Simulation summary

When tetragonal CaTa2O6 (calcium metatantalate) (P42/mnm) is calculated with r²SCAN (remark: without LO-TO splitting), the highest optical phonon frequency at Γ is 881 cm^-1.

We ran r²SCAN on monoclinic La4TiO4Se4 (C2/m) (remark: has imaginary modes; without LO-TO splitting) and found that its highest optical phonon frequency at Γ is 609 cm^-1.

When hexagonal SmZn3P3 (P63/mmc) is calculated with r²SCAN (remark: has imaginary modes; without LO-TO splitting), the highest optical phonon frequency at Γ is 349 cm^-1.

We ran r²SCAN on o-triiron boride (remark: without LO-TO splitting) and found that its highest optical phonon frequency at Γ is 621 cm^-1.